Q: What does PBEsol give for the band of the bend of OH bonded to Si (mixed with the motion of the slab's own bonds; Si-O stretch of OH bonded to Si; 8 modes per cell) on hydroxylated α-cristobalite SiO2(101) (single silanols, 4.9 OH/nm²) (A_cell = 1.6 nm²) (remark: not checked against measurements; rough, from few k-points)?
A: The infrared intensity (per cell, summed over both in-plane directions) is 540 km/mol.

Task: estimate the HSE06 on r2SCAN geometries result for an In atom (neighbours O at 2.07, 2.12, 2.13, 2.14, 2.26 and 2.64 Å; nearest metal Ga at 3.03 Å; 2.43 Å from the defect) at interstitial H (charge +1; as a hydroxyl; nearest metals In at 2.4 Å, Ga at 2.5 Å, In at 2.6 Å, Ga at 3.0 Å and Ga at 3.4 Å) in amorphous In-Ga oxide (In:Ga = 1:5) (remark: such values missed their lab check, which had only other elements; a learned potential made the glass).
Answer: quadrupole coupling C_Q of ¹¹⁵In 377 MHz and field-gradient asymmetry η 0.25

Task: estimate the r2SCAN + T-matrix and Boltzmann transport result for a substitutional Fe impurity at the In site in bixbyite diindium trioxide in Ia-3 (S6 In site, q = 0, 5 unpaired spins) (remark: this method missed its lab check; leaves out scattering by the defect's spin or reorientation).
Answer: threshold defect concentration (lowering the lattice thermal conductivity at 300 K by 10%) 4e+20 cm⁻³

Task: estimate the HSE06 result for interstitial Ir in zinc-blende GaAs in F-43m (net spin 2 μB at charge +1 and 1 μB at charge 0, in a metastable form at charge +1) (remark: the spin is unsure; from an extrapolated curve; such barriers missed their lab check, and real ones can be far lower).
Answer: classical capture barrier from the configuration-coordinate curves (hole capture at charge 0) 0.01 eV

Q: What does r2SCAN give for an O atom (bonded to 2 In and 1 Ga; 2.82 Å from the defect) at interstitial H (charge -1; as a hydroxyl; nearest metals Zn at 2.4 Å, Zn at 2.4 Å, In at 2.6 Å, In at 2.7 Å and In at 2.9 Å) in amorphous In-Ga-Zn oxide (In:Ga:Zn = 3:1:2) (remark: such values missed their lab check; a learned potential made the glass; the structure isn't a minimum in HSE06; it may ionize in a larger cell; metals trap two of the electrons, and in HSE06 such forms are almost never as stable as charge +1; includes a lasting rearrangement of the glass)?
A: The quadrupole coupling C_Q of ¹⁷O is 4.17 MHz and the field-gradient asymmetry η is 0.50.

Task: estimate the PBE0-D3(BJ)//ωB97X-D3(BJ) result for the reaction AsH(OH)(g) + e⁻ → AsH(g) + OH⁻(g) (remark: not checked against measurements).
Answer: thermochemical threshold energy at 0 K 1.64 eV

Q: What does HSE06 give for a pair made of a substitutional B impurity at the Si site and a C self-interstitial in 4H-carborundum (4H polytype, charge 0, spin 1/2, on the hexagonal site of Si, about Cs symmetry, nucleus: C with 1 B at 1.58 Å and 3 Si at 1.86 to 1.95 Å, 2.49 Å from the atom with the most spin, mean of 2 alike)?
A: The isotropic ¹³C hyperfine coupling a is 47.4 MHz, the axial ¹³C hyperfine coupling b (A∥ = a + 2b) is 3.33 MHz, the net spin on the atom (in its Voronoi cell) is 0.035 electrons, the net s spin on the atom (in its PAW sphere) is 0.007 electrons and the net p spin on the atom (in its PAW sphere) is 0.017 electrons.

Q: What does harmonic transition-state theory on optB88-vdW//rev-vdW-DF2 give for the reaction SiCl3OCH(CH2N(CH3)2)(CH3)* → SiCl2OCH(CH2N(CH3)2)(CH3)* + Cl* on Ni/Si-terminated NiSi(111) (remark: the same calculation in rev-vdW-DF2 missed its lab check on barriers; it probably has a faster way to split)?
A: The log10 of the forward rate constant in s⁻¹ (200 °C) is 2.2, the log10 of the forward rate constant in s⁻¹ (300 °C) is 4.1, the log10 of the forward rate constant in s⁻¹ (400 °C) is 5.4, the log10 of the backward rate constant in s⁻¹ (300 °C, per site at unit coverages) is -5.9 and the log10 of the reaction probability per collision from the gas (300 °C) is -1.7.

Q: What does PBEsol give for monolayer SnSe (SnS type) (under +2% biaxial strain, relaxed from a polar initial structure) (remark: not checked against measurements)?
A: The lattice constant along the armchair axis is 4.321 Å, the lattice constant along the zigzag axis is 4.322 Å, the thickness between its outer atomic planes is 2.68 Å, the polar displacement of the metals along the armchair axis is 0.193 Å, the in-plane 2D polarization is 168 pC/m and the effective charge of a metal atom over its polar displacement is 5.1 e.

Q: What does r2SCAN give for a substitutional Fe dopant in diamond cubic elemental silicon (spin state with total moment 4 μB for defect charge 0 and 5 μB for defect charge -1) (remark: the spin is unsure; this method missed its lab check)?
A: The transition level above valence band (0/-1) is 0.35 eV and the transition level below conduction band (0/-1) is 0.42 eV.

Q: What does r2SCAN+rVV10 give for the reaction H2 → H* + H* (on the surface's metal atoms) on Cu(100), with half a layer of Cl in fourfold hollows (c(2×2)) (1.01 nm² cell)?
A: The H-H distance at the transition state (a bond that the reaction breaks) is 1.28 Å and the lower bound on the transition state's imaginary frequency is 882 cm-1.

Q: What does ωB97X-D3(BJ) give for the product complex of the gas-phase ligand exchange Mo(CH2CHCH2)Cp(CO)2 + AlH3 → MoHCp(CO)2 + AlH2(CH2CHCH2) (singlet)?
A: The entropy at 298 K and 1 bar relative to the separated reactants is -129.8 J/(mol K), the Mo-Al distance (additional bond between the two reactants) is 2.63 Å, the Mo-Al Mayer bond order (additional bond between the two reactants) is 0.47, the Mo-H distance (additional bond between the two reactants) is 1.78 Å, the Mo-H Mayer bond order (additional bond between the two reactants) is 0.48 and the total Hirshfeld charge on the first reactant's atoms is 0.00 e.